compound; symmetry; case; functional; remark; result
ZnIn4N4S; R3m; +2% biaxial strain in the (0001) plane, other dimensions held; HSE06; -; computed energy gap 0.34 eV
orthorhombic intermetallic W2Cr3Fe; #38; -; MACE-MPA-0 (machine-learned potential); without LO-TO splitting; highest-frequency Γ mode without LO–TO splitting 269 cm⁻¹
cubic intermetallic HfRuRhAl; #216; -; LDA; -; compression modulus 227 GPa
tetragonal intermetallic LaHfIr2; #123; -; LDA; -; mean atomic volume 19.0 Å³/atom
tetragonal yttrium copper phosphide YCuP2; #119; -; PBEsol; -; "stiffness matrix element C33 173.4 GPa; stiffness matrix element C44 80.26 GPa; Poisson's ratio νH in the Hill approximation 0.244; aggregate compressional wave velocity VP 6.205 km/s; speed of sound (shear waves, polycrystal) 3.612 km/s; Debye temperature ΘD from the average sound velocity 463.7 K"
Ta3In; P4/mmm; +2.4% biaxial strain in the (100) plane; mBEEF; -; computed energy gap 0.00 eV
orthorhombic magnesium zinc sulfide MgZn2S3; #36; -; SevenNet-l3i5 (machine-learned potential); -; mean atomic volume 21.2 Å³/atom
tetragonal copper indium fluoride Cu5InF8; #82; -; r2SCAN; -; enthalpy of formation -1.54 eV/atom
orthorhombic indium gallium aluminum phosphide InGaAl3P5; #44; (001) biaxial strain, ε = +1%; PBEsol; -; "wavenumber of the lowest-lying optical phonon at the Brillouin zone centre (negative if imaginary) 64.72 cm⁻¹; ε∞ (isotropic average) 9.305; long-wavelength refractive index n∞ averaged over polarisation directions 3.050"
orthorhombic intermetallic Mg3Ni2Cu; #65; -; r2SCAN; doubtful; density of electronic states g(E) within roughly 0.2 eV on either side of the Fermi level 0.429 states/eV per atom
monoclinic Pb3Ge3S2Se2Te2; #8; at the lattice parameters of Sn3Ge3S2Se2Te2; GW (G₀W₀@r2SCAN); -; computed direct band gap 0.694 eV
AgIn2Sn; P4mm; -; PET-OMat-S (machine-learned potential); -; mean atomic volume 24.7 Å³/atom